Calculated properties

According to ωB97X-D3(BJ), the formation of In(GeH₂CH₃)(CH₃)₂ from In(CH₃)₃ and GeH₂ via gas-phase insertion has a q_Hirshfeld(In) in the product of 0.50 e and a q_Hirshfeld(Ge) in the product of 0.11 e.